Simulation summary

formula  case  method  remark  result
W native oxide, modeled as a-WO3 with 4.1 OH/nm²  reaction Mo(cht)(CO)3 → Mo(cht)(CO)2* + CO (Mo(cht)(CO)3 = tricarbonyl(cycloheptatriene)molybdenum), supercell area of 1.46 nm²  HSE06-D3(BJ)//r2SCAN+rVV10  not checked against measurements; one patch of a glass that a learned potential made; the path was followed in a higher electronic state  reaction energy (from the separated reactants to the adsorbed products) 0.47 eV
clean c-TaN(100), distorted  reaction MoO2Cl2 → MoO2Cl* + Cl* at a full inhibitor layer of (dimethylamino)trimethylsilane (bound by SiMe3(NMe2) → SiC5H14N* + ½ H2; 1.9 per nm²), supercell area of 1.54 nm²  rev-vdW-DF2//r2SCAN+rVV10  not checked against measurements; an unconfirmed saddle; its electronic state is in doubt; the ideal slab's distortion is peculiar to this cell  transition-state energy (relative to the separated reactants) -4.84 eV; shift of the transition-state energy by the inhibitor (inhibited less uninhibited surface, each at its best site) 0.07 eV